Computed values

* α-cristobalite SiO$_2$(101) surface with a single-silanol density of 4.9 nm⁻², reaction O-H* + GaEt3 → O-GaEt2* + C2H6 (first ligand exchange), 1.63 nm² cell: RPBE//r²SCAN+rVV10 (remark: r2SCAN+rVV10 missed its lab check on barriers) activation energy from the adsorbed state 0.66 eV, saddle-point energy relative to the separated reactants 0.94 eV, reverse barrier from the adsorbed products 1.67 eV, ΔE‡_overall, largest rise from any state to a subsequent one, desorption step included 0.94 eV